{"compound": "cubic Y2O3", "space_group": "Ia-3", "system": "vacancy of O, charge +2, atom: Y with 5 O at 2.13 to 2.27 Å, 2.6 Å from the defect", "method": "PBEsol ΔSCF on r2SCAN geometries", "remark": "such values missed their lab check, which had only other elements", "core-level Y 3d binding-energy shift (relative to the same site in the perfect crystal) [eV]": 0.70, "core-level Y 3d binding-energy shift (relative to the mean over Y's sites in the perfect crystal) [eV]": 0.67}